Computed values

formula	space group	case	functional	result
Bi16HfO19(SO3)7	P1	-	DFT-HSE06	net magnetization 0.00 μB per atom
ZnGa₃	Pm3̄m, #221	(111) surface plane	DFT-r2SCAN	adsorption energy of the undissociated NH₃ molecule with the r²SCAN meta-GGA -0.35 eV
FeSb₃ skutterudite	-	-	DFT-r2SCAN	volume 24.3 Å^3/atom
ordered Zr₀.₇₅Ti₀.₂₅O₂	I4̄2m, #121	-	DFT-HSE06	high-frequency dielectric constant 4.79; lowest zone-centre optical mode frequency 102 cm^-1; wavenumber of the highest vibrational mode at the Brillouin zone center with TO–LO splitting 820 cm^-1